First-principles data

MnSe2O5 (space group C2/c), (001) surface, 5.1 Å film by MACE-MPA-0 (machine-learned potential) -> γ_surf 0.18 J/m2
trigonal Sc₂CuGa₃(112̄0) (space group P3m1, trigonal), 4.2 Å film by PET-OMAD-S (machine-learned potential) -> γ_surf 1.45 J/m2
TiMoAlC (space group P63mc), (11-20) surface, 4.5 Å film by HISS (remark: doubtful: it includes the strain energy of another functional's geometry) -> γ_surf 2.76 J/m2
rhombohedral La₂RuAlO₆(112̄0) (space group R3̄, rhombohedral), 8.3 Å film by DFT (r2SCAN) -> γ_surf 1.34 J/m2